Relaxed structures from a DFT study of the aqueous cleavage of the Si-N bond of SiF3-NHSi(CH3)3 (a cluster model of SiCN) by acid hydrolysis with H3O⁺; 3 further explicit waters

They can include metastable forms and fragments. Learned potentials proposed many of the starting structures.

The reactants' complex (3 C, 3 F, 19 H, 1 N, 4 O and 2 Si atoms, charge +1, singlet), relaxed in B3LYP-D4 in a continuum of water:
32
pbc="F F F"
C -2.776 0.697 1.082
Si -1.238 0.956 0.063
C 0.26 1.321 1.108
C -1.485 2.281 -1.225
N -0.919 -0.594 -0.768
Si -2.023 -1.636 -1.454
F -1.294 -2.785 -2.282
F -3.072 -0.981 -2.464
F -2.939 -2.36 -0.369
O 3.706 0.46 1.666
O 2.71 -1.43 0.227
O 1.804 -0.413 -1.989
O 0.496 -2.275 1.18
H -3.015 1.618 1.64
H -3.649 0.457 0.452
H -2.64 -0.118 1.811
H 1.166 1.361 0.482
H 0.411 0.553 1.883
H 0.147 2.298 1.606
H -0.593 2.372 -1.867
H -1.663 3.26 -0.749
H -2.349 2.051 -1.869
H -0.018 -0.575 -1.275
H 3.1 -0.687 0.812
H 4.282 0.14 2.38
H 2.999 0.954 2.113
H 1.851 -1.783 0.677
H 2.418 -1.016 -0.653
H 2.039 -0.901 -2.794
H 2.064 0.507 -2.159
H -0.112 -1.723 0.638
H 0.332 -2.009 2.099

The products' complex (3 C, 3 F, 19 H, 1 N, 4 O and 2 Si atoms, charge +1, singlet), relaxed in B3LYP-D4 in a continuum of water:
32
pbc="F F F"
C 2.493 -2.196 -0.064
Si 1.215 -1.117 -0.864
C -0.527 -1.626 -0.488
C 1.524 -0.783 -2.662
N 1.408 0.535 -0.046
Si -1.894 2.461 -0.349
F -0.936 2.621 1.027
F -2.896 2.263 -1.711
F -2.45 3.989 -0.162
O -2.008 -0.034 2.47
O -0.515 2.211 -1.257
O 0.541 0.105 2.712
O -2.723 1.213 0.438
H 3.509 -1.802 -0.233
H 2.445 -3.212 -0.487
H 2.322 -2.269 1.022
H -1.251 -0.889 -0.87
H -0.683 -1.739 0.596
H -0.739 -2.595 -0.968
H 1.438 -1.719 -3.238
H 0.789 -0.066 -3.062
H 2.535 -0.375 -2.822
H 1.175 0.488 0.964
H -2.25 -0.97 2.346
H 0.801 0.781 3.361
H 0.77 1.24 -0.478
H -2.302 0.495 1.602
H -0.669 2.024 -2.195
H 0.925 -0.726 3.037
H -0.985 0.01 2.573
H -3.427 0.781 -0.07
H 2.363 0.904 -0.119

An intermediate (3 C, 3 F, 19 H, 1 N, 4 O and 2 Si atoms, charge +1, singlet), relaxed in B3LYP-D4 in a continuum of water:
32
pbc="F F F"
C 0.988 0.416 2.791
Si 1.008 -0.967 1.554
C 2.289 -2.248 1.984
C -0.643 -1.751 1.226
N 1.613 -0.257 -0.039
Si 0.714 1.13 -0.979
F -0.55 1.197 0.092
F 1.801 1.004 -2.24
F 1.599 2.29 -0.183
O -2.701 2.368 -2.058
O -0.168 2.42 -1.96
O -2.849 -0.338 -1.482
O -0.272 -0.211 -1.853
H 0.762 0.01 3.791
H 1.974 0.906 2.842
H 0.232 1.175 2.545
H 2.351 -3.028 1.207
H 2.026 -2.738 2.936
H 3.286 -1.794 2.1
H -0.586 -2.436 0.364
H -0.944 -2.341 2.107
H -1.421 -1.001 1.027
H 1.739 -1.041 -0.691
H -3.112 2.928 -1.38
H 2.569 0.082 0.123
H -2.927 1.441 -1.813
H 0.175 2.598 -2.851
H -1.205 2.427 -1.992
H -3.332 -0.927 -2.084
H -3.073 -0.637 -0.585
H -1.272 -0.293 -1.71
H -0.073 -0.383 -2.788

An intermediate (3 C, 3 F, 19 H, 1 N, 4 O and 2 Si atoms, charge +1, singlet), relaxed in B3LYP-D4 in a continuum of water:
32
pbc="F F F"
C 2.007 -0.513 -0.334
Si 0.495 -0.127 -1.34
C -0.678 -1.569 -1.402
C 0.909 0.514 -3.034
N -0.457 1.237 -0.528
Si 0.388 2.579 0.55
F 1.148 3.767 1.456
F -0.985 3.455 0.469
F 1.451 2.802 -0.667
O 0.213 -2.909 1.916
O 0.575 1.444 1.758
O -2.819 -0.159 0.853
O -0.844 -0.634 2.434
H 1.746 -0.846 0.681
H 2.551 -1.333 -0.833
H 2.688 0.348 -0.258
H -0.961 -1.896 -0.39
H -0.196 -2.419 -1.914
H -1.596 -1.313 -1.954
H -0.005 0.786 -3.588
H 1.434 -0.267 -3.609
H 1.561 1.399 -2.981
H -0.933 1.743 -1.287
H 0.889 -3.162 2.566
H -1.241 0.828 0.005
H 0.671 -2.918 1.059
H -0.233 0.132 2.182
H 1.03 1.767 2.553
H -3.135 -0.904 0.316
H -3.611 0.224 1.265
H -1.672 -0.528 1.85
H -0.389 -1.527 2.207

An intermediate (3 C, 3 F, 19 H, 1 N, 4 O and 2 Si atoms, charge +1, singlet), relaxed in B3LYP-D4 in a continuum of water:
32
pbc="F F F"
C -1.012 1.944 -1.383
Si -1.581 1.019 0.132
C -1.368 2.067 1.662
C -3.349 0.443 -0.021
N -0.478 -0.367 0.391
Si -0.366 -1.796 -0.553
F -1.305 -3.101 -0.362
F 0.971 -2.067 -1.445
F -1.22 -1.241 -1.856
O 2.994 -1.416 1.513
O 2.052 0.678 0.251
O 2.621 0.283 -2.192
O 0.646 -2.591 0.941
H 0.028 2.289 -1.262
H -1.645 2.832 -1.548
H -1.064 1.314 -2.284
H -0.323 2.401 1.774
H -1.649 1.509 2.571
H -2.007 2.963 1.605
H -4.025 1.312 -0.093
H -3.498 -0.181 -0.914
H -3.646 -0.143 0.865
H -0.347 -0.545 1.39
H 3.183 -1.325 2.462
H 3.777 -1.846 1.13
H 2.127 -0.538 -2.364
H 1.079 0.373 0.287
H 2.548 -0.038 0.761
H 2.235 0.943 -2.791
H 2.328 0.588 -0.745
H 0.753 -3.557 0.91
H 1.541 -2.206 1.167

An intermediate (3 C, 3 F, 19 H, 1 N, 4 O and 2 Si atoms, charge +1, singlet), relaxed in B3LYP-D4 in a continuum of water:
32
pbc="F F F"
C 0.015 -1.562 -2.867
Si 0.071 -0.338 -1.475
C 1.54 0.79 -1.557
C -1.538 0.543 -1.212
N 0.319 -1.405 0.04
Si 0.46 -0.636 1.684
F 2.115 -0.53 1.494
F -1.2 -0.649 1.834
F 0.627 -1.624 2.959
O 0.42 1.059 1.873
O 2.375 2.634 1.811
O -1.836 -3.254 -0.092
O -1.601 2.497 2.256
H -0.821 -2.268 -2.742
H -0.126 -1.03 -3.823
H 0.953 -2.137 -2.93
H 1.49 1.375 -2.49
H 2.481 0.217 -1.564
H 1.564 1.496 -0.714
H -2.355 -0.171 -1.023
H -1.787 1.113 -2.122
H -1.487 1.25 -0.371
H -0.481 -2.084 0.037
H -2.244 2.405 1.533
H 1.163 -1.967 -0.134
H 1.266 1.671 1.845
H 3.087 2.387 2.425
H 2.79 2.643 0.932
H -2.075 -3.376 -1.025
H -2.644 -2.913 0.323
H -2.088 2.256 3.061
H -0.452 1.613 2.035

The reactants' complex (3 C, 3 F, 19 H, 1 N, 4 O and 2 Si atoms, charge +1, singlet), relaxed in B3LYP-D4 in a continuum of water:
32
pbc="F F F"
C -1.448 -2.113 -1.687
Si -0.32 -0.646 -1.77
C -0.897 0.724 -2.873
C 1.464 -1.08 -2.004
N -0.36 0.079 -0.027
Si -1.859 0.444 0.769
F -1.72 1.717 1.685
F -2.317 -0.785 1.643
F -2.988 0.744 -0.291
O 0.363 0.128 3.515
O 1.505 2.469 2.665
O 1.113 -1.686 1.558
O 1.232 2.233 -0.009
H -1.126 -2.81 -0.897
H -2.495 -1.825 -1.5
H -1.417 -2.651 -2.649
H -0.829 0.392 -3.923
H -1.941 1.005 -2.672
H -0.261 1.615 -2.756
H 1.792 -1.839 -1.277
H 2.105 -0.19 -1.899
H 1.608 -1.488 -3.018
H 0.193 -0.595 0.576
H 0.263 0.97 -0.048
H 0.706 -0.598 2.948
H 0.588 -0.127 4.422
H 0.984 3.193 3.043
H 1.087 1.641 3.015
H 0.784 -2.6 1.57
H 2.045 -1.751 1.294
H 0.803 3.025 -0.369
H 1.342 2.406 0.966
